Computed values

Q: What does optB88-vdW//rev-vdW-DF2 give for a layer of adsorbed CH3 on aluminum-terminated Ni2Al3 (10-11) (surface cell area 1.21 nm²) (remark: not checked against measurements)?
A: The average binding energy per adsorbate at 0.8 per nm², with negative meaning bound is -2.64 eV, the average binding energy per adsorbate at 4.1 per nm², with negative meaning bound is -2.58 eV, the average binding energy per adsorbate at 5.8 per nm², with negative meaning bound is -2.47 eV, the average binding energy per adsorbate at 8.3 per nm², with negative meaning bound is -2.35 eV, the average binding energy per adsorbate at 9.1 per nm², with negative meaning bound is -2.17 eV and the average binding energy per adsorbate at 9.9 per nm², with negative meaning bound is -2.04 eV.

Q: What does RPBE//rev-vdW-DF2 give for an adlayer of AlCl on Rh(100) (1.16 nm² cell) (remark: not checked against measurements; a forced packing, past saturation)?
A: The average binding energy per adsorbate at 13.8 per nm², with negative meaning bound is -1.78 eV.

Task: estimate the r2SCAN+rVV10//rev-vdW-DF2 result for a layer of adsorbed CO on aluminum-terminated NiAl (100) (surface cell area 1.0 nm²) (remark: not checked against measurements).
Answer: average binding energy per adsorbate at 1.0 per nm², with negative meaning bound -2.04 eV, average binding energy per adsorbate at 3.0 per nm², with negative meaning bound -1.92 eV, average binding energy per adsorbate at 4.0 per nm², with negative meaning bound -1.90 eV, average binding energy per adsorbate at 5.0 per nm², with negative meaning bound -1.72 eV, average binding energy per adsorbate at 10.0 per nm², with negative meaning bound -1.09 eV and average binding energy per adsorbate at 12.1 per nm², with negative meaning bound -1.04 eV

Q: What does RPBE//rev-vdW-DF2 give for an adlayer of CO on Al-terminated D023-ZrAl3(110) (1.47 nm² cell) (remark: not checked against measurements; at best metastable in rev-vdW-DF2; a forced packing, past saturation)?
A: The average binding energy per adsorbate at 14.3 per nm², with negative meaning bound is 0.01 eV and the average binding energy per adsorbate at 16.3 per nm², with negative meaning bound is 0.20 eV.

Task: estimate the RPBE//rev-vdW-DF2 result for NO adsorbed on the θ-phase CuAl2 (101) surface, Al/Cu-terminated (surface cell area 1.41 nm²) (remark: not checked against measurements; the surface itself rearranges).
Answer: average binding energy per adsorbate at 4.3 per nm², with negative meaning bound -2.01 eV and average binding energy per adsorbate at 5.7 per nm², with negative meaning bound -1.89 eV

Q: What does RPBE//rev-vdW-DF2 give for an adlayer of CO on Al/Cu-terminated η2-CuAl(001) (axes b < c < a) (1.23 nm² cell) (remark: not checked against measurements; the surface itself rearranges; a forced packing, past saturation)?
A: The average binding energy per adsorbate at 13.0 per nm², with negative meaning bound is 0.01 eV.

Q: What does r2SCAN+rVV10//rev-vdW-DF2 give for AlF on Ir(100) (surface cell area 1.19 nm²) (remark: not checked against measurements; lies above a mixture of thinner and denser layers in rev-vdW-DF2)?
A: The average binding energy per adsorbate at 5.0 per nm², with negative meaning bound is -4.93 eV.

Q: What does RPBE//rev-vdW-DF2 give for CO overlayer on RuAl(110) with both Al and Ru exposed (surface cell area 1.01 nm²) (remark: not checked against measurements; a forced packing, past saturation)?
A: The average binding energy per adsorbate at 13.8 per nm², with negative meaning bound is -0.85 eV and the average binding energy per adsorbate at 15.8 per nm², with negative meaning bound is -0.41 eV.